AM05 predicts that hexagonal molybdenum mononitride (space group No. 194) (under uniaxial strain of +1.5% in the [0001] direction) has a density of states within about 0.2 eV of the Fermi level of 0.380 states/eV per atom, an energy relative to the unstrained cell of 4.810 meV/atom and a uniaxial stress, positive in tension of 10.68 GPa.